{"formula": "trigonal Ba₆PtNi", "sg": "P3̄1c", "case": "substitutional palladium on the platinum site, 1 in 4", "xc": "DFT (r2SCAN)", "substitution energy E_sub [eV]": 0.8}
{"formula": "rhombohedral Cu₃Al₄", "sg": "R3̄m", "case": "(112̄0) surface, 5.6 Å film", "xc": "r²SCAN+D3(BJ)", "vacuum work function [eV]": 4.3}
{"formula": "CsVCl6", "sg": "F-43m", "case": "(110) surface, 17.7 Å film", "xc": "hybrid DFT (HSE06)", "calculated minimum direct band gap [eV]": 2.047}
{"formula": "Pd6Ag7Hg", "sg": "C2", "xc": "DFT (r2SCAN)", "E_f [eV/atom]": -0.1}
{"formula": "Na10AsPO8Te2", "sg": "P-4m2", "xc": "DFT (r2SCAN)", "energy relative to the composition-weighted average of Na₅PO₄Te and Na₅AsO₄Te in their P4/nmm forms [meV/atom]": 0.729}
{"formula": "tetragonal MgMnSi", "sg": "P4/nmm", "case": "neutral manganese vacancy, 24-atom cell, from the pure elements", "xc": "DFT (r2SCAN)", "remark": "doubtful", "ΔEf [eV]": 1.6}
{"formula": "orthorhombic Zr₃Pd₄P₄", "sg": "Immm", "case": "neutral palladium on the zirconium site (14-fold site), 33-atom cell", "xc": "DFT (PBEsol)", "density of states N(E) averaged over approximately EF ± 0.4 eV [states/eV per atom]": 0.400}
{"formula": "Ti2GaC MAX phase", "sg": "P63/mmc", "xc": "HSEsol", "density of states N(E) averaged over approximately EF ± 0.2 eV [states/eV per atom]": 0.263}
{"formula": "NaBeP", "sg": "P4/nmm", "xc": "PET-OMat-S (machine-learned potential)", "Voigt–Reuss–Hill shear modulus [GPa]": 35.97, "Hill-averaged Young's modulus [GPa]": 86.59, "elastic stiffness c11 [GPa]": 126.2, "elastic stiffness c12 [GPa]": 22.51, "elastic stiffness c13 [GPa]": 23.26, "elastic stiffness c33 [GPa]": 66.45}
{"formula": "tetragonal GaAl₄N₅", "sg": "I4̄", "case": "(100) surface, 3.5 Å film", "xc": "DFT (LDA)", "calculated minimum direct band gap [eV]": 0.823}
{"formula": "monoclinic Mg₃Cd₂Zn₂O₇", "sg": "Cm", "case": "substitutional nickel on the zinc site (site 1 of 2), 1 in 6", "xc": "hybrid DFT (HSE06)", "remark": "doubtful", "calculated width of the largest electronic gap close to EF [eV]": 1.841}
{"formula": "tetragonal YNi₂Sb₂", "sg": "P4/nmm", "case": "(100) surface, 8.7 Å film", "xc": "r²SCAN+rVV10", "calculated band-gap energy [eV]": 0.0}
{"formula": "rhombohedral CaZnAsH", "sg": "R3̄m", "xc": "DFT (r2SCAN)", "cell parameter a [angstrom]": 4.117, "lattice constant c [angstrom]": 29.07}
{"formula": "Sc6GeTe2S3", "sg": "C2", "xc": "DFT (PBEsol)", "vL (polycrystal) [km s⁻¹]": 5.609, "polycrystalline shear wave velocity [km s⁻¹]": 3.197, "ΘD (elastic) [K]": 389.3}
{"formula": "cubic Hf₄Zr₄Ir₄Co₃Ni", "sg": "P4̄3m", "xc": "r²SCAN+rVV10", "remark": "not the ground state", "magnetization M [Bohr magnetons per atom]": 0.4}
{"formula": "Co2Pt5Ni3", "sg": "C2/m", "xc": "DFT (r2SCAN)", "vL (polycrystal) [km s⁻¹]": 4.810, "polycrystalline shear wave velocity [km s⁻¹]": 2.589, "ΘD (elastic) [K]": 363.8}
{"formula": "triclinic Ag₄AlGa₃Te₈", "sg": "P1", "xc": "PET-OMat-S (machine-learned potential)", "Voigt–Reuss–Hill shear modulus [GPa]": 14.06, "Hill-averaged Young's modulus [GPa]": 36.77, "highest zone-center phonon frequency of the computed cell [1/cm]": 315.7, "energy relative to the composition-weighted average of AgGaTe₂ and AgAlTe₂ in their P21/c forms [meV/atom]": -0.128, "VRH Poisson's ratio": 0.308, "vL (polycrystal) [km s⁻¹]": 2.997}
{"formula": "Bi3AsS6", "sg": "Cmc21", "case": "Te substituting for S (next to 1 As and 3 Bi), 1 in 24", "xc": "hybrid DFT (HSE06)", "cell parameter a [angstrom]": 10.89, "b [angstrom]": 14.06, "lattice constant c [angstrom]": 7.145, "average distance from the dopant site to its 4 nearest neighbors [angstrom]": 3.101, "relative change in mean atomic volume [%]": 3.480}
{"formula": "stibnite (Sb₂S₃)", "case": "substitutional palladium on the antimony site (3-fold site), 1 in 16", "xc": "r²SCANh", "remark": "doubtful", "net μ_spin per cell [μ_B]": 0.500, "maximum spin magnetic moment on a single atom [μ_B]": 0.064}
{"formula": "monoclinic NaCuMnSe₂", "sg": "Cm", "xc": "DFT (r2SCAN)", "maximum spin magnetic moment on a single atom [μ_B]": 4.266}
{"formula": "tetragonal V₃B₂", "sg": "P4/mbm", "case": "substitutional lithium on the vanadium site (12-fold site), 1 in 18", "xc": "DFT (r2SCAN)", "substitution energy E_sub [eV]": 2.2}
{"formula": "monoclinic Zn₂GeSiN₄", "sg": "Pm", "case": "neutral nitrogen on the zinc site (4-fold site), 32-atom cell", "xc": "OFR2", "calculated width of the largest electronic gap close to EF [eV]": 0.771, "calculated HOMO-LUMO gap [eV]": 0.771}
{"formula": "Ca3Al2O6", "sg": "I4/mmm", "case": "(101) surface, 3.6 Å film", "xc": "vdW-DF3-opt1", "remark": "doubtful: it includes the strain energy of another functional's geometry", "E_surf [J m-2]": 1.2}
{"formula": "Heusler MgNi₂In", "case": "substitutional lead on the magnesium site, 1 in 8", "xc": "MS1", "density of states N(E) averaged over approximately EF ± 0.4 eV [states/eV per atom]": 0.599}